Computed values

Crystal	Symmetry	System	Theory	Result
W5MoN6	#187	at 5 GPa	PBE	density of states within about 0.4 eV of the Fermi level 0.525 states/eV per atom
NiCo2PtAl2	P-4m2	-	PBEsol	density of states within about 0.4 eV of the Fermi level 1.118 states/eV per atom; spin polarisation near the Fermi level -61.48 %; largest spin moment on one atom 1.761 μB
La3FeAl2O9	#123	at 12 GPa	r2SCAN	density of states within about 0.4 eV of the Fermi level 0.158 states/eV per atom; spin polarisation near the Fermi level -56.74 %
La3Ni4Si4	#71	+1% biaxial strain in the (001) plane, other dimensions held	PBE	density of states within about 0.4 eV of the Fermi level 0.790 states/eV per atom
SnFeGe	#46	spins alternating (110) planes	PBE	density of states within about 0.4 eV of the Fermi level 0.837 states/eV per atom; largest spin moment on one atom 1.314 μB
Ge7C	C2/m	+1.5% biaxial strain in the (001) plane	LDA	density of states within about 0.4 eV of the Fermi level 0.103 states/eV per atom; energy relative to the unstrained cell 5.100 meV/atom; mean in-plane stress, positive in tension 2.615 GPa
Cr2MoO9	#123	-	r2SCAN	density of states within about 0.4 eV of the Fermi level 0.447 states/eV per atom
ordered W0.5Mo0.5Si2	#67	-	optB88-vdW	density of states within about 0.4 eV of the Fermi level 0.131 states/eV per atom